{"compound": "D022 VAl3", "space_group": "I4/mmm", "system": "Mg substituting for Al (site 1 of 2), 1 in 27", "method": "PET-MAD-S 1.6 (machine-learned potential)", "ΔE_sub [eV]": 0.9}
{"compound": "tantalum tungsten vanadium sulfide TaWV2S8", "space_group": "#187", "system": "neutral S-site vacancy (site 4 of 4), 36-atom cell", "method": "r2SCAN+D3(BJ)", "electronic DOS in a window of about ±0.4 eV centered on the Fermi energy [states/eV per atom]": 0.286, "spin polarisation near the Fermi level [%]": -32.06, "total spin magnetic moment of the cell [μ_B]": 7.557, "maximum spin magnetic moment on a single atom [μ_B]": 0.988}